Calculated properties

- Ge(iPr)Cl3(g) → GeCl3(g) + iPr(g): CCSD(T)//ωB97X-D3(BJ) (remark: not checked against measurements) dissociation energy at 0 K 3.30 eV
- zinc-blende ZnS(110) slab bearing two intact H2S, one SH and one H for every three surface Zn atoms, band of the bend of SH bonded to three Zn (the lower in wavenumber of 2 such; one mode per cell) at the reacting site before the step S-H* + HfCl4 → S-HfCl3* + HCl, cell covering 1.2 square nanometres: GGA-PBEsol harmonic frequency 548 cm⁻¹